First-principles data

According to HSE06 hybrid DFT, orthorhombic CaSbO2Cl (space group Cmcm) has a calculated Eg (direct) of 4.51 eV, a calculated band gap with SOC of 4.35 eV and a calculated smallest direct gap including spin–orbit coupling (SOC) of 4.48 eV.
According to r2SCAN meta-GGA, orthorhombic WMoIrPt (space group Pmmm) has a volume of 15.0 Å^3/atom.
At the r²SCAN+U level, Ba7Mn8V2O10F23 (space group Cmmm) shows a V local moment of 0.14 Bohr magnetons.
According to r2SCAN meta-GGA, monoclinic RhPd3Si4 (space group Pm) has a maximum ρλ over the transport axes of 30.2 ×10⁻¹⁶ Ω m².